InGaZnO4 in a low-density amorphous state at 5.24 g/cm³, O atom (bonded to 3 In and 1 Ga; to 1 In, 1 Ga and 1 Zn without the defect; 3.68 Å from the defect) at interstitial H (charge -1; as a hydroxyl; nearest metals Zn at 2.6 Å, In at 2.7 Å, In at 2.7 Å, Ga at 3.0 Å and Ga at 3.3 Å) by r²SCAN (remark: not checked against measurements; a learned potential made the glass; metals trap two of the electrons, and in HSE06 such forms are almost never as stable as charge +1; includes a lasting rearrangement of the glass; without the cell's charged background, about 0.2 eV higher per unit of positive charge; with the core hole its sign may differ) => O 1s binding energy shift without final-state effects, relative to the O average in the defect-free film -0.04 eV, ΔEB(O 1s, initial state) with respect to the same site in the defect-free cell 0.37 eV
a-In–Ga–Zn–O with cation ratio In:Ga:Zn = 2:1:1, O atom (bonded to 2 In and 1 Ga; to 2 In and 2 Ga without the defect; 3.31 Å from the defect) at an O vacancy holding one H (charge -1; as H on metal; the missing O was bonded to 1 In, 1 Ga and 1 Zn; nearest metals Zn at 1.9 Å, In at 2.2 Å, Ga at 2.4 Å, Ga at 3.0 Å and Ga at 3.4 Å) by r²SCAN (remark: not checked against measurements; a learned potential made the glass; metals trap two of the electrons, and in HSE06 such forms are almost never as stable as charge +1; includes a lasting rearrangement of the glass; without the cell's charged background, about 0.2 eV higher per unit of positive charge; with the core hole its sign may differ) => O 1s binding energy shift without final-state effects, relative to the O average in the defect-free film -0.26 eV, ΔEB(O 1s, initial state) with respect to the same site in the defect-free cell -0.15 eV
a-In–Ga–Zn–O with cation ratio In:Ga:Zn = 5:1:3, O atom (bonded to 2 In and 2 Zn; 3.86 Å from the defect) at interstitial H (charge +1; as a hydroxyl; nearest metals Zn at 2.4 Å, In at 2.5 Å, In at 2.8 Å, In at 3.0 Å and In at 3.1 Å) by r²SCAN (remark: not checked against measurements; a learned potential made the glass; without the cell's charged background, about 0.2 eV higher per unit of positive charge; with the core hole its sign may differ) => O 1s binding energy shift without final-state effects, relative to the O average in the defect-free film 0.28 eV, ΔEB(O 1s, initial state) with respect to the same site in the defect-free cell 0.33 eV
a-In–Ga–Zn–O with cation ratio In:Ga:Zn = 1:2:1, O atom (bonded to 2 Ga and 1 Zn; 3.01 Å from the defect) at interstitial H (charge -1; as a hydroxyl; nearest metals Ga at 2.5 Å, Ga at 2.6 Å, Ga at 2.6 Å, Ga at 2.6 Å and In at 2.6 Å) by r²SCAN (remark: not checked against measurements; a learned potential made the glass; metals trap two of the electrons, and in HSE06 such forms are almost never as stable as charge +1; without the cell's charged background, about 0.2 eV higher per unit of positive charge; with the core hole its sign may differ) => O 1s binding energy shift without final-state effects, relative to the O average in the defect-free film -0.38 eV, ΔEB(O 1s, initial state) with respect to the same site in the defect-free cell 0.19 eV
non-crystalline In2O3, O atom (bonded to 4 In; 3.06 Å from the defect) (the higher in shift of 2 such) at an O vacancy holding two H (charge 0; as two H on metals; the missing O was bonded to 4 In; nearest metals In at 2.1 Å, In at 2.4 Å, In at 2.7 Å, In at 2.8 Å and In at 3.5 Å) by r²SCAN (remark: not checked against measurements; a learned potential made the glass; includes a lasting rearrangement of the glass; with the core hole its sign may differ) => O 1s binding energy shift without final-state effects, relative to the O average in the defect-free film 0.81 eV, ΔEB(O 1s, initial state) with respect to the same site in the defect-free cell 0.16 eV
amorphous In-Ga-Zn oxide (In:Ga:Zn = 1:3:2), O atom (bonded to 2 Ga and 1 Zn; 3.42 Å from the defect) at interstitial H (charge -1; as a hydroxyl; nearest metals Zn at 2.4 Å, In at 2.7 Å, Ga at 2.7 Å, Zn at 2.7 Å and In at 2.8 Å) by r²SCAN (remark: not checked against measurements; a learned potential made the glass; metals trap two of the electrons, and in HSE06 such forms are almost never as stable as charge +1; includes a lasting rearrangement of the glass; without the cell's charged background, about 0.2 eV higher per unit of positive charge; with the core hole its sign may differ) => O 1s binding energy shift without final-state effects, relative to the O average in the defect-free film -0.48 eV, ΔEB(O 1s, initial state) with respect to the same site in the defect-free cell -0.16 eV
Ga-Zn-O in the amorphous phase (Ga:Zn at. ratio 5:1), O atom (bonded to 2 Ga and 1 Zn; 2.33 Å from the defect) at interstitial H (charge -1; as a hydroxyl; nearest metals Ga at 2.3 Å, Zn at 2.4 Å, Ga at 2.5 Å, Ga at 2.6 Å and Ga at 2.7 Å) by r²SCAN (remark: not checked against measurements; a learned potential made the glass; metals trap two of the electrons, and in HSE06 such forms are almost never as stable as charge +1; includes a lasting rearrangement of the glass; without the cell's charged background, about 0.2 eV higher per unit of positive charge; with the core hole its sign may differ) => O 1s binding energy shift without final-state effects, relative to the O average in the defect-free film -0.36 eV, ΔEB(O 1s, initial state) with respect to the same site in the defect-free cell -0.28 eV
a-In–Ga–Zn–O with cation ratio In:Ga:Zn = 2:2:1, O atom (bonded to 2 In and 1 Ga; 1.78 Å from the defect) at interstitial H (charge -1; as a hydroxyl; nearest metals In at 2.6 Å, In at 2.8 Å, In at 2.9 Å, Ga at 3.0 Å and In at 3.1 Å) by r²SCAN (remark: not checked against measurements; a learned potential made the glass; the structure isn't a minimum in HSE06; metals trap two of the electrons, and in HSE06 such forms are almost never as stable as charge +1; includes a lasting rearrangement of the glass; without the cell's charged background, about 0.2 eV higher per unit of positive charge; with the core hole its sign may differ) => O 1s binding energy shift without final-state effects, relative to the O average in the defect-free film -0.16 eV, ΔEB(O 1s, initial state) with respect to the same site in the defect-free cell 0.17 eV
a-In–Ga–Zn–O with cation ratio In:Ga:Zn = 1:1:4, O atom (bonded to 1 Ga and 3 Zn; 3.19 Å from the defect) at an O vacancy (charge 0; the missing O was bonded to 1 Ga and 2 Zn; nearest metals Zn at 1.5 Å, Ga at 1.6 Å, Zn at 1.8 Å, Zn at 3.4 Å and In at 3.6 Å) by r²SCAN (remark: not checked against measurements; a learned potential made the glass; with the core hole its sign may differ) => O 1s binding energy shift without final-state effects, relative to the O average in the defect-free film 0.23 eV, ΔEB(O 1s, initial state) with respect to the same site in the defect-free cell -0.01 eV
a-In–Ga–Zn–O with cation ratio In:Ga:Zn = 4:1:1, O atom (bonded to 2 In and 1 Ga; 2.71 Å from the defect) at an O vacancy holding one H (charge +1; as H on metal; the missing O was bonded to 2 In, 1 Ga and 1 Zn; nearest metals Ga at 2.0 Å, Zn at 2.2 Å, In at 2.4 Å, In at 2.6 Å and In at 2.8 Å) by r²SCAN (remark: not checked against measurements; a learned potential made the glass; without the cell's charged background, about 0.2 eV higher per unit of positive charge; with the core hole its sign may differ) => O 1s binding energy shift without final-state effects, relative to the O average in the defect-free film -0.14 eV, ΔEB(O 1s, initial state) with respect to the same site in the defect-free cell 0.27 eV
Ga-Zn-O in the amorphous phase (Ga:Zn at. ratio 1:5), O atom (bonded to 1 Ga and 3 Zn; 2.90 Å from the defect) at an O vacancy holding one H (charge +1; as H on metal; the missing O was bonded to 4 Zn; nearest metals Zn at 1.7 Å, Zn at 2.1 Å, Zn at 2.7 Å, Zn at 2.7 Å and Ga at 3.2 Å) by r²SCAN (remark: not checked against measurements; a learned potential made the glass; without the cell's charged background, about 0.2 eV higher per unit of positive charge; with the core hole its sign may differ) => O 1s binding energy shift without final-state effects, relative to the O average in the defect-free film -0.27 eV, ΔEB(O 1s, initial state) with respect to the same site in the defect-free cell -0.02 eV
amorphous In-Ga-Zn oxide (In:Ga:Zn = 2:1:3), O atom (bonded to 1 In and 3 Zn; 3.05 Å from the defect) at an O vacancy holding two H (charge 0; as two H on metals; the missing O was bonded to 1 In and 2 Zn; nearest metals Zn at 2.2 Å, In at 2.2 Å, Zn at 2.4 Å, In at 2.9 Å and Zn at 3.2 Å) by r²SCAN (remark: not checked against measurements; a learned potential made the glass; with the core hole its sign may differ) => O 1s binding energy shift without final-state effects, relative to the O average in the defect-free film -0.12 eV, ΔEB(O 1s, initial state) with respect to the same site in the defect-free cell -0.04 eV